DFT results

HfTa2O6 (space group P-3m1) by GGA-PBEsol -> formation energy from the elements -2.85 eV per atom
InAlO3 (space group R3c) by vdW-DF -> calculated band gap Eg 2.63 eV